Calculated properties

a shorted capacitor of tetragonal (P4mm) KNbO3 (001) between Co-ended CoAl(001) electrodes, 16 cation planes thick, ending in NbO2 below and KO above, CsCl-type CoAl strained to fit the film, abrupt single-domain model, polarized toward the top interface, at the interface that the polarization points away from
functional: r2SCAN+rVV10
remark: not checked against measurements
areal density of contacts from the film's O to the electrode's Co: 12.7 per nm²
shortest length of contacts from the film's O to the electrode's Co: 1.89 Å
mean length of contacts from the film's O to the electrode's Co: 1.89 Å
areal density of contacts from the film's Nb to the electrode's Co: 25.4 per nm²
shortest length of contacts from the film's Nb to the electrode's Co: 2.78 Å
mean length of contacts from the film's Nb to the electrode's Co: 2.78 Å